Computed values

HSE06 + SOC run on rock-salt RbBr, conduction electrons finished: Seebeck coefficient at 300 K (doping 1e+18 per cm³) = -367 μV/K, Seebeck coefficient at 300 K (doping 1e+19 per cm³) = -180 μV/K, Seebeck coefficient at 300 K (doping 1e+20 per cm³) = -53 μV/K
r2SCAN + SOC run on CaBi2O4 (calcium bismuth oxide) (C2/c), conduction electrons finished: Seebeck coefficient at 300 K (doping 1e+18 per cm³) = -563 μV/K, Seebeck coefficient at 300 K (doping 1e+19 per cm³) = -367 μV/K, Seebeck coefficient at 300 K (doping 1e+20 per cm³) = -188 μV/K, Seebeck coefficient at 300 K (doping 1e+21 per cm³) = -52 μV/K
r2SCAN + SOC run on Bi2Al4O9 (Pbam), holes finished: Seebeck coefficient at 300 K (doping 1e+18 per cm³) = 632 μV/K, Seebeck coefficient at 300 K (doping 1e+19 per cm³) = 434 μV/K, Seebeck coefficient at 300 K (doping 1e+20 per cm³) = 244 μV/K, Seebeck coefficient at 300 K (doping 1e+21 per cm³) = 103 μV/K
HSE06 + SOC run on SrNbVO6 (strontium niobium vanadium oxide) (P3), conduction electrons (remark: The electrons are so heavy that they may hop rather than move in bands, which the calculation assumes) finished: Seebeck coefficient at 300 K (doping 1e+18 per cm³) = -799 μV/K, Seebeck coefficient at 300 K (doping 1e+19 per cm³) = -601 μV/K, Seebeck coefficient at 300 K (doping 1e+20 per cm³) = -402 μV/K, Seebeck coefficient at 300 K (doping 1e+21 per cm³) = -204 μV/K
HSE06 + SOC run on In4SeS3 (Pmn2_1), conduction electrons finished: Seebeck coefficient at 300 K (doping 1e+18 per cm³) = -403 μV/K, Seebeck coefficient at 300 K (doping 1e+19 per cm³) = -213 μV/K, Seebeck coefficient at 300 K (doping 1e+20 per cm³) = -69 μV/K
r2SCAN + SOC run on YScF6 (yttrium scandium fluoride) (Fm-3m), mobile holes (h⁺) finished: Seebeck coefficient at 300 K (doping 1e+18 per cm³) = 828 μV/K, Seebeck coefficient at 300 K (doping 1e+19 per cm³) = 630 μV/K, Seebeck coefficient at 300 K (doping 1e+20 per cm³) = 432 μV/K, Seebeck coefficient at 300 K (doping 1e+21 per cm³) = 234 μV/K
r2SCAN + SOC run on MoTe2 (P-6m2), electrons (remark: The undoped crystal's own electrons and holes change the coefficient by 10 μV/K or more up to 10¹⁸ per cm³ at 900 K, and the second set's often at heavier doping and lower temperature too. Those values hang on the gap, and on giving electrons and holes the same relaxation time. r2SCAN usually makes a gap too narrow. HSE06 gives these bands a gap of 1.25 eV) finished: Seebeck coefficient at 300 K (doping 1e+18 per cm³) = -650 μV/K, Seebeck coefficient at 300 K (doping 1e+19 per cm³) = -452 μV/K, Seebeck coefficient at 300 K (doping 1e+20 per cm³) = -258 μV/K, Seebeck coefficient at 300 K (doping 1e+21 per cm³) = -92 μV/K
HSE06 + SOC run on YBiB2O6 (R-3), conduction electrons finished: Seebeck coefficient at 300 K (doping 1e+18 per cm³) = -659 μV/K, Seebeck coefficient at 300 K (doping 1e+19 per cm³) = -461 μV/K, Seebeck coefficient at 300 K (doping 1e+20 per cm³) = -267 μV/K, Seebeck coefficient at 300 K (doping 1e+21 per cm³) = -103 μV/K
HSE06 + SOC run on LiYSe2 (lithium yttrium selenide) (R-3m), conduction electrons finished: Seebeck coefficient at 300 K (doping 1e+18 per cm³) = -507 μV/K, Seebeck coefficient at 300 K (doping 1e+19 per cm³) = -311 μV/K, Seebeck coefficient at 300 K (doping 1e+20 per cm³) = -134 μV/K, Seebeck coefficient at 300 K (doping 1e+21 per cm³) = -35 μV/K
HSE06 + SOC run on K5CuSb2 (potassium copper antimonide) (R-3m), mobile holes (h⁺) finished: Seebeck coefficient at 300 K (doping 1e+18 per cm³) = 502 μV/K, Seebeck coefficient at 300 K (doping 1e+19 per cm³) = 307 μV/K, Seebeck coefficient at 300 K (doping 1e+20 per cm³) = 141 μV/K, Seebeck coefficient at 300 K (doping 1e+21 per cm³) = 79 μV/K
r2SCAN + SOC run on half-Heusler BiCoZr, mobile holes (h⁺) (remark: The undoped crystal's own electrons and holes change the coefficient by 10 μV/K or more up to 10¹⁹ per cm³ at 900 K, and the second set's often at heavier doping and lower temperature too. Those values hang on the gap, and on giving electrons and holes the same relaxation time. HSE06 gives these bands a gap of 1.24 eV) finished: Seebeck coefficient at 300 K (doping 1e+18 per cm³) = 674 μV/K, Seebeck coefficient at 300 K (doping 1e+19 per cm³) = 476 μV/K, Seebeck coefficient at 300 K (doping 1e+20 per cm³) = 285 μV/K, Seebeck coefficient at 300 K (doping 1e+21 per cm³) = 135 μV/K
HSE06 + SOC run on Cu3PO4 (P-43m), conduction electrons finished: Seebeck coefficient at 300 K (doping 1e+18 per cm³) = -394 μV/K, Seebeck coefficient at 300 K (doping 1e+19 per cm³) = -204 μV/K, Seebeck coefficient at 300 K (doping 1e+20 per cm³) = -63 μV/K
r2SCAN + SOC run on YbIn2Se4 (ytterbium indium selenide) (Cccm), conduction electrons (remark: The undoped crystal's own electrons and holes change the coefficient by 10 μV/K or more up to 10²⁰ per cm³ at 300 K, up to 10²¹ at 600 K and up to 10²¹ at 900 K, and the second set's often at heavier doping and lower temperature too. Those values hang on the overlap, and on giving electrons and holes the same relaxation time. r2SCAN can close a real gap. HSE06 gives these bands a gap of 0.88 eV) finished: Seebeck coefficient at 300 K (doping 1e+18 per cm³) = -98 μV/K, Seebeck coefficient at 300 K (doping 1e+19 per cm³) = -98 μV/K, Seebeck coefficient at 300 K (doping 1e+20 per cm³) = -95 μV/K, Seebeck coefficient at 300 K (doping 1e+21 per cm³) = -53 μV/K
r2SCAN + SOC run on ScTiTaO6 (scandium titanium tantalum oxide) (P4_2nm), conduction electrons finished: Seebeck coefficient at 300 K (doping 1e+18 per cm³) = -691 μV/K, Seebeck coefficient at 300 K (doping 1e+19 per cm³) = -493 μV/K, Seebeck coefficient at 300 K (doping 1e+20 per cm³) = -297 μV/K, Seebeck coefficient at 300 K (doping 1e+21 per cm³) = -115 μV/K
r2SCAN + SOC run on zircon-type VScO4, mobile holes (h⁺) finished: Seebeck coefficient at 300 K (doping 1e+18 per cm³) = 676 μV/K, Seebeck coefficient at 300 K (doping 1e+19 per cm³) = 478 μV/K, Seebeck coefficient at 300 K (doping 1e+20 per cm³) = 282 μV/K, Seebeck coefficient at 300 K (doping 1e+21 per cm³) = 111 μV/K
r2SCAN + SOC run on HgZn3O4 (mercury zinc oxide) (Pmn2_1), conduction electrons (remark: The undoped crystal's own electrons and holes change the coefficient by 10 μV/K or more up to 10¹⁸ per cm³ at 300 K, up to 10¹⁹ at 600 K and up to 10¹⁹ at 900 K, and the second set's often at heavier doping and lower temperature too. Those values hang on the gap, and on giving electrons and holes the same relaxation time. r2SCAN usually makes a gap too narrow. HSE06 gives these bands a gap of 1.22 eV) finished: Seebeck coefficient at 300 K (doping 1e+18 per cm³) = -135 μV/K, Seebeck coefficient at 300 K (doping 1e+19 per cm³) = -63 μV/K, Seebeck coefficient at 300 K (doping 1e+20 per cm³) = -26 μV/K
HSE06 + SOC run on MgZnTe2 (magnesium zinc telluride) (Pmn2_1), conduction electrons finished: Seebeck coefficient at 300 K (doping 1e+18 per cm³) = -256 μV/K, Seebeck coefficient at 300 K (doping 1e+19 per cm³) = -97 μV/K, Seebeck coefficient at 300 K (doping 1e+20 per cm³) = -35 μV/K
r2SCAN + SOC run on AgMnO4 (silver manganese oxide) (P2_1/c), conduction electrons (remark: The undoped crystal's own electrons and holes change the coefficient by 10 μV/K or more up to 10¹⁸ per cm³ at 600 K and up to 10²⁰ at 900 K, and the second set's often at heavier doping and lower temperature too. Those values, of which some even have their sign reversed, hang on the gap, and on giving electrons and holes the same relaxation time. r2SCAN usually makes a gap too narrow. HSE06 gives these bands a gap of 1.41 eV) finished: Seebeck coefficient at 300 K (doping 1e+18 per cm³) = -674 μV/K, Seebeck coefficient at 300 K (doping 1e+19 per cm³) = -476 μV/K, Seebeck coefficient at 300 K (doping 1e+20 per cm³) = -284 μV/K, Seebeck coefficient at 300 K (doping 1e+21 per cm³) = -115 μV/K
r2SCAN + SOC run on Ba3ScTe5 (barium scandium telluride) (P6_3/mcm), conduction electrons (remark: The undoped crystal's own electrons and holes change the coefficient by 10 μV/K or more up to 10²¹ per cm³ at 300 K, up to 10²¹ at 600 K and up to 10²¹ at 900 K, and the second set's often at heavier doping and lower temperature too. Those values, of which some even have their sign reversed, hang on the overlap, and on giving electrons and holes the same relaxation time. r2SCAN can close a real gap. HSE06 gives these bands no gap) finished: Seebeck coefficient at 300 K (doping 1e+18 per cm³) = -4 μV/K, Seebeck coefficient at 300 K (doping 1e+19 per cm³) = -4 μV/K, Seebeck coefficient at 300 K (doping 1e+20 per cm³) = -5 μV/K, Seebeck coefficient at 300 K (doping 1e+21 per cm³) = 11 μV/K
HSE06 + SOC run on Na3P3O6N3H3·H2O (C2), mobile holes (h⁺) (remark: The holes are so heavy that they may hop rather than move in bands, which the calculation assumes) finished: Seebeck coefficient at 300 K (doping 1e+18 per cm³) = 734 μV/K, Seebeck coefficient at 300 K (doping 1e+19 per cm³) = 535 μV/K, Seebeck coefficient at 300 K (doping 1e+20 per cm³) = 336 μV/K, Seebeck coefficient at 300 K (doping 1e+21 per cm³) = 127 μV/K
HSE06 run on intermetallic HoCuPb (P6_3mc), conduction electrons finished: Seebeck coefficient at 300 K (doping 1e+18 per cm³) = -10 μV/K, Seebeck coefficient at 300 K (doping 1e+19 per cm³) = -10 μV/K, Seebeck coefficient at 300 K (doping 1e+20 per cm³) = -10 μV/K, Seebeck coefficient at 300 K (doping 1e+21 per cm³) = -11 μV/K
r2SCAN + SOC run on KNaTe (potassium sodium telluride) (Pnma), mobile holes (h⁺) finished: Seebeck coefficient at 300 K (doping 1e+18 per cm³) = 542 μV/K, Seebeck coefficient at 300 K (doping 1e+19 per cm³) = 348 μV/K, Seebeck coefficient at 300 K (doping 1e+20 per cm³) = 180 μV/K, Seebeck coefficient at 300 K (doping 1e+21 per cm³) = 58 μV/K
HSE06 run on PbFCl-type PrOCl (P4/nmm), electrons finished: Seebeck coefficient at 300 K (doping 1e+18 per cm³) = -407 μV/K, Seebeck coefficient at 300 K (doping 1e+19 per cm³) = -216 μV/K, Seebeck coefficient at 300 K (doping 1e+20 per cm³) = -70 μV/K
r2SCAN + SOC run on BaPtGe (barium platinum germanide) (P2_13), conduction electrons (remark: The undoped crystal's own electrons and holes change the coefficient by 10 μV/K or more up to 10²¹ per cm³ at 300 K, up to 10²¹ at 600 K and up to 10²¹ at 900 K, and the second set's often at heavier doping and lower temperature too. Those values, of which some even have their sign reversed, hang on the overlap, and on giving electrons and holes the same relaxation time. HSE06 gives these bands no gap) finished: Seebeck coefficient at 300 K (doping 1e+18 per cm³) = 6 μV/K, Seebeck coefficient at 300 K (doping 1e+19 per cm³) = 6 μV/K, Seebeck coefficient at 300 K (doping 1e+20 per cm³) = 6 μV/K, Seebeck coefficient at 300 K (doping 1e+21 per cm³) = 4 μV/K
r2SCAN + SOC run on SrN2O6 (Pa-3), conduction electrons (remark: The electrons are so heavy that they may hop rather than move in bands, which the calculation assumes) finished: Seebeck coefficient at 300 K (doping 1e+18 per cm³) = -822 μV/K, Seebeck coefficient at 300 K (doping 1e+19 per cm³) = -623 μV/K, Seebeck coefficient at 300 K (doping 1e+20 per cm³) = -424 μV/K, Seebeck coefficient at 300 K (doping 1e+21 per cm³) = -223 μV/K
r2SCAN + SOC run on intermetallic LaAuSn (P6_3mc), conduction electrons (remark: The undoped crystal's own electrons and holes change the coefficient by 10 μV/K or more up to 10²¹ per cm³ at 300 K, up to 10²¹ at 600 K and up to 10²¹ at 900 K, and the second set's often at heavier doping and lower temperature too. Those values, of which some even have their sign reversed, hang on the overlap, and on giving electrons and holes the same relaxation time. r2SCAN can close a real gap) finished: Seebeck coefficient at 300 K (doping 1e+18 per cm³) = -23 μV/K, Seebeck coefficient at 300 K (doping 1e+19 per cm³) = -26 μV/K, Seebeck coefficient at 300 K (doping 1e+20 per cm³) = -49 μV/K, Seebeck coefficient at 300 K (doping 1e+21 per cm³) = -82 μV/K
HSE06 + SOC run on Ba2SrO3 (barium strontium oxide) (Fddd), conduction electrons finished: Seebeck coefficient at 300 K (doping 1e+18 per cm³) = -516 μV/K, Seebeck coefficient at 300 K (doping 1e+19 per cm³) = -320 μV/K, Seebeck coefficient at 300 K (doping 1e+20 per cm³) = -140 μV/K, Seebeck coefficient at 300 K (doping 1e+21 per cm³) = -32 μV/K
r2SCAN + SOC run on Ruddlesden-Popper Ba2SnO4 (I4/mmm), electrons finished: Seebeck coefficient at 300 K (doping 1e+18 per cm³) = -376 μV/K, Seebeck coefficient at 300 K (doping 1e+19 per cm³) = -188 μV/K, Seebeck coefficient at 300 K (doping 1e+20 per cm³) = -57 μV/K
HSE06 run on CsTbS2 (cesium terbium sulfide) (P6_3/mmc), mobile holes (h⁺) finished: Seebeck coefficient at 300 K (doping 1e+18 per cm³) = 623 μV/K, Seebeck coefficient at 300 K (doping 1e+19 per cm³) = 425 μV/K, Seebeck coefficient at 300 K (doping 1e+20 per cm³) = 228 μV/K, Seebeck coefficient at 300 K (doping 1e+21 per cm³) = 67 μV/K
r2SCAN + SOC run on CuLa3SiS7 (P6_3), mobile holes (h⁺) finished: Seebeck coefficient at 300 K (doping 1e+18 per cm³) = 649 μV/K, Seebeck coefficient at 300 K (doping 1e+19 per cm³) = 451 μV/K, Seebeck coefficient at 300 K (doping 1e+20 per cm³) = 259 μV/K, Seebeck coefficient at 300 K (doping 1e+21 per cm³) = 88 μV/K
r2SCAN + SOC run on NbO2 (niobium oxide) (C2/m), conduction electrons (remark: The undoped crystal's own electrons and holes change the coefficient by 10 μV/K or more up to 10²⁰ per cm³ at 300 K, up to 10²¹ at 600 K and up to 10²¹ at 900 K, and the second set's often at heavier doping and lower temperature too. Those values hang on the overlap, and on giving electrons and holes the same relaxation time. r2SCAN can close a real gap. HSE06 gives these bands a gap of 0.33 eV) finished: Seebeck coefficient at 300 K (doping 1e+18 per cm³) = 0 μV/K, Seebeck coefficient at 300 K (doping 1e+19 per cm³) = -3 μV/K, Seebeck coefficient at 300 K (doping 1e+20 per cm³) = -36 μV/K, Seebeck coefficient at 300 K (doping 1e+21 per cm³) = -53 μV/K
HSE06 + SOC run on Hf(SO4)2 (Pnma), electrons finished: Seebeck coefficient at 300 K (doping 1e+18 per cm³) = -646 μV/K, Seebeck coefficient at 300 K (doping 1e+19 per cm³) = -448 μV/K, Seebeck coefficient at 300 K (doping 1e+20 per cm³) = -252 μV/K, Seebeck coefficient at 300 K (doping 1e+21 per cm³) = -77 μV/K